Calculated properties

| compound | space group | method | polycrystalline transverse sound velocity [km/s] | θ_D^el [K] |
|---|---|---|---|---|
| In3AlSb2Te6 | C2/m | SevenNet-0 (machine-learned potential) | 1.560 | 162.6 |
| LaYAuGe | Amm2, No. 38 | HSE06 hybrid DFT | 2.152 | 240.9 |